According to r2SCAN+rVV10, from the Fermi surface, Th2CuTe6 (#11) has a mean plasma frequency of 3.65 eV. According to r2SCAN+rVV10, from the Fermi surface, LuCCl (#12) has a mean plasma frequency of 4.11 eV. According to r2SCAN, from the Fermi surface, MnRbSe2 (#119) has a mean plasma frequency of 2.28 eV. According to r2SCAN, from the Fermi surface, Ir4Y4B7 (#1) has a mean plasma frequency of 1.88 eV. According to r2SCAN, from the Fermi surface, SnSc3B (#221) has a mean plasma frequency of 1.48 eV. At the r2SCAN, from the Fermi surface level, Ru3Fe (#194) shows a mean plasma frequency of 5.42 eV. According to r2SCAN+rVV10, from the Fermi surface, ThC2 (#152) has a mean plasma frequency of 5.06 eV. At the r2SCAN, from the Fermi surface level, antiperovskite AlSc3C shows a mean plasma frequency of 0.88 eV.